DFT results

(Se4)(SO3F)2 [C2/m] by HSE06+D3 → magnetic moment 0.0 Bohr magnetons per atom
rhombohedral Ca2Ni9Ga8 [No. 166] by DFT (r2SCAN) → e-ph-limited resistivity at room temperature, minimised over current direction 7.82 μΩ cm, resistivity anisotropy ρ_max/ρ_min 5.50, electrical resistivity due to phonon scattering at 77 K, calculated with Ziman's formula and the r2SCAN functional 2.79 μΩ cm, temperature coefficient of resistivity (TCR) due to electron-phonon scattering at room temperature, calculated with r2SCAN 0.360 % per K, Drude momentum relaxation time at room temperature calculated with r²SCAN 17.2 fs, r2SCAN plasma frequency 4.07 eV
orthorhombic WMoTeSe3 [No. 31], temperature: 600, bands: hse06, carriers: electrons, doping: 19 by AMSET without the carriers' screening of phonons (r²SCAN's bands fitted to HSE06's, with spin-orbit coupling) → electron mobility at 600 K (AMSET) 236 cm²/Vs, AMSET-calculated n-type mobility at 600 K along the axis with the second-highest mobility 248 cm²/Vs, Fröhlich scattering fraction for electrons in the impurity-free crystal at 600 K 77 %, polar optical phonon scattering rate of electrons in the pure crystal at 600 K 8.5 per ps, AMSET carrier mobility at an n-type doping level of 10¹⁹ cm⁻³ and T = 600 K 100 cm²/Vs, electron conductivity σn at 600 K (10¹⁹ electrons/cm³, AMSET) 160 S/cm
monoclinic PbZrO3 [No. 14], element: Zr by harmonic phonons in HSE06+D3 (as a correction to r²SCAN+rVV10's) (remark: relaxed again to an a axis 7% shorter than its try's) → HSE06 frequency of the softest zone-centre optic mode (negative when imaginary) 46 cm^-1, highest zone-centre mode wavenumber from HSE06 neglecting LO/TO splitting 743 cm^-1, HSE06 frequency of the lowest cell-doubling zone-boundary mode (imaginary modes shown as negative) 17 cm^-1, wavenumber of the largest imaginary mode at the HSE06 level (written as negative, 0 if absent) 0 cm^-1, maximum phonon frequency (HSE06) 750 cm^-1, average phonon frequency (HSE06) 327 cm^-1
orthorhombic MgZr2N3 [No. 71], spin-orbit: if heavy by phonons alone in r²SCAN, at 300 K → phonon contribution to the electrical resistivity at room temperature 21.80 μΩ cm, electron λ_mfp (300 K, r2SCAN, any SOC correction applied) 7.6 nm
SrY3Te3I2 [P3m1] by r²SCAN+rVV10 → ΔHf -1.6 eV per atom
orthorhombic Ni3ZnAlGe5(100) [No. 71], spin-paired calculation by DFT-PBEsol → vacuum work function 4.6 eV
Mg3Se4 [P-3m1] by r²SCAN+rVV10 → rigidity modulus 17 GPa, E 47 GPa